| formula | space group | system | method | remark | result |
|---|---|---|---|---|---|
| Zr8Ir5RhCo2 | Cm | - | HSEsol | - | D(E) averaged from about 0.4 eV below to about 0.4 eV above E_F 0.464 states/eV per atom |
| La4RhAg3 | Pmm2 | - | LDA+U | - | D(E) averaged from about 0.4 eV below to about 0.4 eV above E_F 0.922 states/eV per atom |
| Sr3GaO | Pm-3m | neutral Sr on the Ga site, 40-atom host supercell | PBEsol | - | D(E) averaged from about 0.4 eV below to about 0.4 eV above E_F 0.613 states/eV per atom |
| TiAl2 | Cmmm | vanadium incorporated on the Al sublattice (site 1 of 3), 1/24 substitution | r2SCAN | - | D(E) averaged from about 0.4 eV below to about 0.4 eV above E_F 0.496 states/eV per atom; spin polarization P close to the Fermi level -3.38 %; maximum atom-resolved spin moment 1.200 μB |
| NiIn5 | I4/mcm | neutral In vacancy (10-fold site), 24-atom cell | OFR2 | doubtful | D(E) averaged from about 0.4 eV below to about 0.4 eV above E_F 0.458 states/eV per atom |
| PdPt3P2Te6 | C2/m | - | r2SCAN-L | - | D(E) averaged from about 0.4 eV below to about 0.4 eV above E_F 0.372 states/eV per atom |
| Ba2NiO4 | I4/mmm | neutral O-site vacancy (next to 1 Ni), 35-atom host supercell | r2SCAN | - | D(E) averaged from about 0.4 eV below to about 0.4 eV above E_F 0.504 states/eV per atom |
| V2RhPt | Cmmm | - | HSE06 | - | D(E) averaged from about 0.4 eV below to about 0.4 eV above E_F 0.645 states/eV per atom |